DFT results

crystal & case & method & remark & ¹⁷O quadrupolar coupling constant C_Q [MHz] & quadrupolar asymmetry \\
\hline
low-density amorphous InGaZnO4 (5.24 g/cm³) & O atom (of a hydroxyl; neighbours Zn at 1.96 Å (which has 4 O), Zn at 2.01 Å (4 O); H at 0.967 Å; 0.97 Å from the defect) at interstitial H (charge -1; as a hydroxyl; nearest metals Zn at 2.4 Å, Zn at 2.4 Å, Ga at 2.7 Å, In at 3.0 Å and Zn at 3.4 Å) & r²SCAN & such values missed their lab check; a learned potential made the glass; metals trap two of the electrons, and in HSE06 such forms are almost never as stable as charge +1; includes a lasting rearrangement of the glass & -6.60 & 0.30 \\